crystal  space group  theory  remark  formation energy [eV atom⁻¹]
Fe4Pt3Pd2  C2/m  vdW-DF-cx  doubtful: it includes the strain energy of another functional's geometry  -0.12
Rh3 Sc2 Ti1  P4/mmm  PBEsol  -  -0.92
Ga3 Pd1 Sc2  P63/mmc  LDA  doubtful: it includes the strain energy of another functional's geometry  -0.74
Ni3 Se4 Te2  C2/m  HSE06  doubtful: it includes the strain energy of another functional's geometry  -0.24